formula & space group & case & functional & remark & result \\
\hline
ZrSnS2Se2 & C2/m & - & r²SCAN+D3(BJ) & - & a-axis length 13.67 Å; lattice parameter b 3.728 Å; lattice parameter c 6.568 Å; volumetric mass density 4.822 g cm⁻³; mean NN distance 2.612 Å; mean Zr–neighbor distance (6 nearest neighbors) 2.628 Å \\
Sc3Te4 & Pbam & - & DFT-r2SCAN & - & density of electronic states g(E) within roughly 0.4 eV on either side of the Fermi level 0.383 states/eV per atom \\
(100)-oriented VAu3 surface & P4/nmm & 9.3-Å-thick slab & DFT (LDA) & doubtful: it includes the strain energy of another functional's geometry & surface energy 1.79 J/m² \\
(010)-oriented Sr2AgZn surface & Amm2 & 4.5-Å-thick slab & DFT-r2SCAN & - & workfunction 2.54 eV \\
(10-11)-oriented Pt2PdGe4 surface & R-3m & 10.2-Å-thick slab & DFT-PBEsol & - & surface energy 0.91 J/m² \\
La3PdGe3 & Imm2 & - & PET-OMat-S (machine-learned potential) & - & polycrystalline shear modulus in the Voigt-Reuss-Hill approximation 23.88 GPa; Young's modulus (Voigt–Reuss–Hill average) 63.61 GPa; Poisson's ratio (Hill) 0.332; polycrystalline P-wave velocity 3.733 km/s; aggregate shear-wave velocity VS 1.871 km/s; Debye temperature derived from elastic moduli 211.5 K \\
ZrPt6Zn5 & Cmmm & - & DFT-HSE06 & - & theoretical bandgap 0.00 eV \\
(100)-oriented Cs3TaO4 surface & I-42m & 12.2-Å-thick slab & r²SCAN+D3(BJ)-ATM & - & IP 4.59 eV \\